Calculated properties

Compound  Case  Method  Shortest Sn-Br distance (center to ligand) [Å]  Longest Sn-Br distance (center to ligand) [Å]  Sn-I distance [Å]  Smallest Br-Sn-Br angle [degrees]  Largest Br-Sn-Br angle [degrees]  Smallest Br-Sn-I angle [degrees]
gaseous SnBr3I⁻  doublet, anion of: tribromoiodotin  ωB97X-D3(BJ)  2.541  2.623  2.864  100  102  104